Computed values

At the r2SCAN+rVV10 level, the reaction Sn-O-H* + ZnEt2 → Sn-O-ZnEt* + C2H6 (next cycle's ligand exchange; following O-H* + SnCl4 → O-SnCl3* + HCl and then O-SnCl3* + H2O → O-SnCl2(OH)* + HCl and then O-SnCl2(OH)* + H2O → O-SnCl(OH)2* + HCl and then O-SnCl(OH)2* + H2O → O-Sn(OH)3* + HCl; the grafted Sn is bonded to one O and one OH of the surface) on (101) surface of α-cristobalite SiO₂ with 4.9 Q³ silanols per nm² (periodic cell with a 1.63 nm² cross section) (remark: this method missed its lab check on barriers; the starting surface has a lower form) shows a transition-state energy above the adsorbed reactants of 0.68 eV, a TS energy relative to isolated reactants of -0.17 eV, a reverse activation energy relative to the adsorbed products of 1.60 eV and an overall kinetic barrier (largest E_later − E_earlier over all pairs of states, counting desorption) of 0.68 eV.